Computed values

## BaAgAl₂Si (space group Imm2)
HSE06 results
calculated bandgap: 0.0 eV

## K₂LiAs (space group R3m)
PET-MAD-S 1.6 (machine-learned potential) results
volume per atom: 30 Å³/atom

## Cs₂AlBr₅ (space group P4/mmm)
mTASK results
remark: doubtful
hole effective mass (harmonic mean over directions): 1.810 m_e

## Zr2TaSiC4 (space group P3m1), +3% biaxial strain in the (11-20) plane
rev-vdW-DF2 results
density of electronic states g(E) within roughly 0.2 eV on either side of the Fermi level: 0.402 states/eV per atom